{"formula": "Co1 Ni1 Pt2", "sg": "P4/mmm", "xc": "PBEsol", "lattice constant a [Å]": 3.790, "lattice constant c [Å]": 3.597, "density [g/cm³]": 16.32, "mean distance to the nearest neighbour [Å]": 2.612}
{"formula": "F2 Mn2 O1 Sr2 Te2", "sg": "I4/mmm", "case": "-1% uniaxial strain along [110]", "xc": "HSE06", "lattice constant a [Å]": 4.212, "lattice constant c [Å]": 20.65, "density [g/cm³]": 5.388, "mean distance to the nearest neighbour [Å]": 2.480, "shortest distance from O to its first shell of neighbours [Å]": 2.106, "longest distance from O to its first shell of neighbours [Å]": 2.106}